DFT results

Crystal, Space group, System, Method, Remark, Result
Cd4HgZnTe6, "Cm, #8", "neutral Zn-on-Cd antisite (site 2 of 4), 36-site supercell, all Δμ = 0 relative to the elemental phases", PBEsol+D3, doubtful: it includes the strain energy of another functional's geometry, E_f 0.34 eV
YWN3, "C2/c, #15", -, DFT (PBEsol), -, E_f -1.09 eV atom⁻¹
In3Ga3AsSb5, "Cm, #8", "neutral native In interstitial, 36 atoms per supercell", r2SCAN meta-GGA, -, maximum host-atom displacement Δr_max 0.280 Å
Y6In2N, "Fm-3m, #225", "(111) surface, 5.5 Å thin film", DFT (PBEsol), -, density of electronic states g(E) within roughly 0.2 eV on either side of the Fermi level 1.276 states/eV per atom
MgNiSi3, "I4mm, #107", "neutral Si-on-Mg antisite, 25 atoms per supercell", r2SCAN-L, -, density of electronic states g(E) within roughly 0.4 eV on either side of the Fermi level 0.288 states/eV per atom
SrMgIn2Al, "I-4m2, #119", "neutral Sr-on-In antisite, 25-site supercell, all Δμ = 0 relative to the elemental phases", r2SCAN+SOC, doubtful: it includes the strain energy of another functional's geometry, E_f 2.60 eV
AlSnS2, "R-3m, #166", "(11-20) surface, 8.6 Å thin film", HSE06 hybrid DFT, -, density of electronic states g(E) within roughly 0.2 eV on either side of the Fermi level 0.166 states/eV per atom
MgTiCu4, "P4/mmm, #123", "neutral Mg-on-Ti antisite, 24 atoms per supercell", DFT (PBEsol), doubtful, net spin magnetic moment per cell 0.003 μ_B
NiBi2PtO6, R3, -, r2SCAN meta-GGA, -, maximum atom-resolved spin moment 1.627 μ_B
NiAs-type scandium monotelluride, -, "Pb on the Sc site, site fraction 1/24", AM05, -, density of electronic states g(E) within roughly 0.4 eV on either side of the Fermi level 0.825 states/eV per atom
Na5PO4Te, "P4/nmm, #129", -, HSE06 hybrid DFT, -, a 7.273 Å; unit-cell parameter c 7.918 Å; density ρ 2.677 g cm⁻³; mean distance to the closest neighbouring atom 2.021 Å; avg. distance from P to its 4 NNs 1.546 Å
Hf6CN5, "C2/m, #12", -, DFT-LDA, -, density of electronic states g(E) within roughly 0.4 eV on either side of the Fermi level 0.266 states/eV per atom
In2GaP2As, "Cm, #8", "neutral Ga vacancy defect, 36-site supercell, all Δμ = 0 relative to the elemental phases", DFT (PBEsol), -, E_f 3.82 eV
Al4CO4 (aluminum tetraoxycarbide), "Cmc21, #36", "P on the C site, site fraction 1/6", DFT (PBEsol), -, ΔE_sub 2.13 eV
PbRuO3, "P21/m, #11", -, HSE12, doubtful, average electron effective mass 1.45 m_0
CaOBr, "C2/m, #12", "2D form, 2 ML", DFT (PBEsol), -, valence band maximum below the vacuum level 7.42 eV
YHfNi, "P4/nmm, #129", "neutral native Y interstitial, 24 atoms per supercell", BEEF-vdW, -, density of electronic states g(E) within roughly 0.4 eV on either side of the Fermi level 0.824 states/eV per atom
RuRh3, "Pm-3m, #221", "(311) surface, 9.1 Å thin film", HSE06 hybrid DFT, -, density of electronic states g(E) within roughly 0.2 eV on either side of the Fermi level 1.035 states/eV per atom
MnFe7, "Cmmm, #65", -, r2SCAN meta-GGA, doubtful, K0 152 GPa
HfTa3WC5, "I4mm, #107", "(110) surface, 6.7 Å thin film", HSE06 hybrid DFT, -, E_vac − EF 3.51 eV
Ti3NbN, "Pm-3m, #221", "neutral native Nb interstitial, 35 atoms per supercell", r2SCAN meta-GGA, -, maximum host-atom displacement Δr_max 1.082 Å
BaIrO3 (barium iridate), "P63mc, #186", "(10-10) surface, 9.9 Å thin film", r2SCAN meta-GGA, -, mean distance to the closest neighbouring atom 2.163 Å; geometric slab thickness excluding atomic radii 8.129 Å; shortest interatomic distance 2.002 Å
GaAl6BN8, "P-4m2, #115", "Ge on the Al site (site 2 of 2), site fraction 1/12", r2SCAN meta-GGA, -, a 6.126 Å; unit-cell parameter c 4.263 Å; avg. dopant–NN distance (4 neighbors) 1.971 Å; relative variation of the volume per atom 0.888 %
YCo2Si2, I4/mmm, "(100) surface, 5.7 Å film", r2SCAN meta-GGA, -, density of electronic states g(E) within roughly 0.2 eV on either side of the Fermi level 0.800 states/eV per atom
HfZrMo2O10, "P-1, #2", -, DFT (PBEsol), doubtful: it relaxed to a cell whose proportions differ from the given one's by over 8%, hole effective mass (harmonic mean over directions) 0.621 m_0; GH 21.72 GPa; isotropic Young's modulus in the Voigt–Reuss–Hill (VRH) scheme 54.65 GPa; ω_max(Γ) of the simulation cell 965.2 1/cm; mixing enthalpy with respect to C2/c ZrMoO5 and C2/c HfMoO5 -0.395 meV/atom; isotropic Poisson ratio (VRH) 0.258
InSbTe2, "R3m, #160", "(11-20) surface, 10.7 Å thin film", r2SCAN meta-GGA, -, valence band maximum below the vacuum level 4.43 eV
BaRhPt2Ga4, "R-3m, #166", "Cu on the Rh site, site fraction 1/4", r2SCAN+SOC, -, ΔE_sub 1.06 eV
Sc5ZrRh4, "P4/mmm, #123", -, PET-OMat-S (machine-learned potential), -, lowest zone-centre optic mode frequency (negative when imaginary) 52.45 1/cm
Mn3Fe, "P63/mmc, #194", "(10-10) surface, 12.7 Å thin film", DFT (PBEsol), doubtful, magnetic moment 0.03 Bohr magnetons per atom
ZrTa7Al4C4, "Cm, #8", -, HSE06 hybrid DFT, -, theoretical Eg 0.00 eV
Nb6FeRh, "Pm-3, #200", "Pt on the Rh site, site fraction 1/4", r2SCAN meta-GGA, -, a 5.107 Å; avg. dopant–NN distance (12 neighbors) 2.873 Å; relative variation of the volume per atom 0.241 %
YAgS2, "P-421m, #113", "(001) surface, 8.2 Å thin film", HSE06 hybrid DFT, -, valence band maximum below the vacuum level 6.16 eV